First-principles data

compound, space group, system, method, remark, result
(100)-oriented orthorhombic CoPtGeSi surface, Pmn2_1, d_slab = 8.7 Å, r2SCAN+rVV10, -, "near-Fermi-level density of states (DOS, window half-width ≈ 0.2 eV) 0.519 states/eV per atom"
ScPdZnAl, F-43m, "(110) surface, 6.8 Å film", LDA, -, "near-Fermi-level density of states (DOS, window half-width ≈ 0.2 eV) 0.641 states/eV per atom"
(001)-oriented monoclinic CuZnS4 surface, P2_1/c, d_slab = 11.9 Å, PBEsol, -, "near-Fermi-level density of states (DOS, window half-width ≈ 0.2 eV) 0.381 states/eV per atom"
orthorhombic Zr2PtNi, Amm2, -, vdW-DF-cx, -, "near-Fermi-level density of states (DOS, window half-width ≈ 0.2 eV) 0.604 states/eV per atom; mean Fermi speed 3.490 10⁵ m/s"
B2 TiRu, Pm-3m, "(110) surface, 13.1 Å film", PBE, -, "near-Fermi-level density of states (DOS, window half-width ≈ 0.2 eV) 0.638 states/eV per atom"
monoclinic Pt4InSb, C2/m, -, r2SCAN, -, "near-Fermi-level density of states (DOS, window half-width ≈ 0.2 eV) 0.374 states/eV per atom"
(10-10)-oriented trigonal AuCuSb2 surface, P-3m1, d_slab = 7.4 Å, r2SCAN, -, "near-Fermi-level density of states (DOS, window half-width ≈ 0.2 eV) 0.250 states/eV per atom"
CaLaCd2, -, "thin (110)-oriented layer, ~11 Å thick, outermost Ca replaced by Y", PBEsol, -, "near-Fermi-level density of states (DOS, window half-width ≈ 0.2 eV) 1.008 states/eV per atom"
(010)-oriented orthorhombic Ni2GeSi surface, Pmc2_1, d_slab = 17.2 Å, LDA, -, "near-Fermi-level density of states (DOS, window half-width ≈ 0.2 eV) 0.438 states/eV per atom"
(0001)-oriented hexagonal Nb3S4 surface, P6_3/m, d_slab = 8.4 Å, PBEsol, -, "near-Fermi-level density of states (DOS, window half-width ≈ 0.2 eV) 0.649 states/eV per atom"
(110)-oriented tetragonal V5S4 surface, I4/m, d_slab = 6.3 Å, AM05, -, "near-Fermi-level density of states (DOS, window half-width ≈ 0.2 eV) 1.018 states/eV per atom"
(001)-oriented tetragonal CuAl4 surface, I4/m, d_slab = 7.9 Å, PBE, -, "near-Fermi-level density of states (DOS, window half-width ≈ 0.2 eV) 0.307 states/eV per atom"
orthorhombic WMo, Imma, -, r2SCAN, -, "near-Fermi-level density of states (DOS, window half-width ≈ 0.2 eV) 0.473 states/eV per atom; mean Fermi speed 7.550 10⁵ m/s"
(111)-oriented cubic LuGa3 surface, Pm-3m, d_slab = 4.8 Å, PBEsol, doubtful, "near-Fermi-level density of states (DOS, window half-width ≈ 0.2 eV) 0.543 states/eV per atom"
monoclinic NbWS4, Cm, "isolated sheet, number of layers: 2", PBE, -, "near-Fermi-level density of states (DOS, window half-width ≈ 0.2 eV) 0.458 states/eV per atom"
(11-20)-oriented trigonal In2GaTe2Se surface, P3m1, d_slab = 6.3 Å, revPBE, -, "near-Fermi-level density of states (DOS, window half-width ≈ 0.2 eV) 0.168 states/eV per atom"
(10-10)-oriented trigonal Co2NiSi6 surface, P-3m1, d_slab = 13.1 Å, PBE, -, "near-Fermi-level density of states (DOS, window half-width ≈ 0.2 eV) 0.367 states/eV per atom"
(001)-oriented rutile MoO2 surface, P4_2/mnm, d_slab = 6.7 Å, LDA, -, "near-Fermi-level density of states (DOS, window half-width ≈ 0.2 eV) 0.236 states/eV per atom"
(010)-oriented monoclinic Ti2Ni2GeSi surface, P2_1/m, d_slab = 7.3 Å, r2SCAN+rVV10, -, "near-Fermi-level density of states (DOS, window half-width ≈ 0.2 eV) 0.902 states/eV per atom"
hcp La, P6_3/mmc, -, PBE, -, "near-Fermi-level density of states (DOS, window half-width ≈ 0.2 eV) 2.037 states/eV per atom; mean Fermi speed 3.254 10⁵ m/s"
CuAl2-type CrSb2, I4/mcm, "(101) surface, 4.3 Å film", PBE, -, "near-Fermi-level density of states (DOS, window half-width ≈ 0.2 eV) 0.633 states/eV per atom; spin polarization near EF 34.92 %; largest single-site spin moment (m_max) 3.366 Bohr magnetons"
face-centered cubic Ag, -, -, rSCAN, doubtful, "near-Fermi-level density of states (DOS, window half-width ≈ 0.2 eV) 0.245 states/eV per atom"
NbW, Cmme, "(010) surface, 4.6 Å film", PBEsol, -, "near-Fermi-level density of states (DOS, window half-width ≈ 0.2 eV) 1.201 states/eV per atom"
ScPt3, -, "thin (111)-oriented layer, ~9 Å thick", PBE, -, "near-Fermi-level density of states (DOS, window half-width ≈ 0.2 eV) 0.969 states/eV per atom"
(11-20)-oriented hexagonal MoRu surface, P-6m2, d_slab = 6.8 Å, PBE, -, "near-Fermi-level density of states (DOS, window half-width ≈ 0.2 eV) 1.188 states/eV per atom"
(0001)-oriented hexagonal CoNi3 surface, P6_3/mmc, d_slab = 8.0 Å, WC, -, "near-Fermi-level density of states (DOS, window half-width ≈ 0.2 eV) 1.394 states/eV per atom; spin polarization near EF -75.80 %; largest single-site spin moment (m_max) 1.841 Bohr magnetons"
NiAs-type PtSn, P6_3/mmc, -, r2SCAN, -, "near-Fermi-level density of states (DOS, window half-width ≈ 0.2 eV) 0.348 states/eV per atom; mean Fermi speed 10.30 10⁵ m/s"
hexagonal NbSSe, P6_3mc, -, PBE+D3(BJ), -, "near-Fermi-level density of states (DOS, window half-width ≈ 0.2 eV) 0.865 states/eV per atom"
(0001)-oriented hexagonal Mn3Sn surface, P6_3/mmc, d_slab = 6.4 Å, RPBE, -, "near-Fermi-level density of states (DOS, window half-width ≈ 0.2 eV) 1.171 states/eV per atom; spin polarization near EF -8.48 %; largest single-site spin moment (m_max) 2.691 Bohr magnetons"
IrCu, R-3m, "(11-20) surface, 8.0 Å film", BLYP, -, "near-Fermi-level density of states (DOS, window half-width ≈ 0.2 eV) 1.225 states/eV per atom"
(100)-oriented tetragonal Fe6AlAsN2 surface, I-42m, d_slab = 5.2 Å, r2SCAN, -, "near-Fermi-level density of states (DOS, window half-width ≈ 0.2 eV) 0.655 states/eV per atom; spin polarization near EF -24.98 %; largest single-site spin moment (m_max) 2.550 Bohr magnetons"
AuCuSn2, P-6m2, "(11-20) surface, 4.3 Å film", PBE, doubtful, "near-Fermi-level density of states (DOS, window half-width ≈ 0.2 eV) 0.385 states/eV per atom"